Computed values

Co5Ni2Ga [Amm2], Pb substituting for Ga, 1 in 4 by r2SCAN → substitution energy 2.64 eV
Al₃NP₂ [Imm2], C-on-N substitution (C_N), 1/9 substitution by r2SCAN (remark: doubtful) → substitution energy 2.89 eV
NiV [Pnma], Ti-on-vanadium substitution (Ti_V) (10-fold site), 1/16 substitution by PET-MAD-S 1.6 (machine-learned potential) → substitution energy -0.58 eV
Ca₅Ge₃O₁₁ [P-1], Sn-on-Ge substitution (Sn_Ge) (site 2 of 3), 1/6 substitution by HSE06 → substitution energy 1.64 eV
LaPdCd [P31m], Au substituting for Pd (next to 3 Cd and 6 La), 1 in 9 by PET-OMAD-S (machine-learned potential) → substitution energy 0.09 eV
β-NaFeO2-type magnesium silicon nitride, Sb-on-Mg substitution (Sb_Mg), 1/8 substitution by TPSS (remark: doubtful: it includes the strain energy of another functional's geometry) → substitution energy 6.19 eV
copper germanium telluride [Cc], Ga-on-Ge substitution (Ga_Ge), 1/6 substitution by PET-OMat-S (machine-learned potential) → substitution energy -0.83 eV
L12 Rh₃Ta, vanadium-on-Rh substitution, 1/24 substitution by SevenNet-0 (machine-learned potential) → substitution energy 0.31 eV